First-principles data

AuIn3As2S2 [P-4m2] | BEEF-vdW (remark: without LO-TO splitting) | highest Γ-point phonon frequency: 259 1/cm
Rb2NiBrCl2I [Amm2] | PET-OMat-S (machine-learned potential) (remark: without LO-TO splitting) | highest Γ-point phonon frequency: 344 1/cm
Rh5Ag [Cmmm] | SevenNet-0 (machine-learned potential) (remark: without LO-TO splitting) | highest Γ-point phonon frequency: 196 1/cm
W2Mo2CrC5 [Amm2] | PET-OMat-S (machine-learned potential) (remark: without LO-TO splitting) | highest Γ-point phonon frequency: 666 1/cm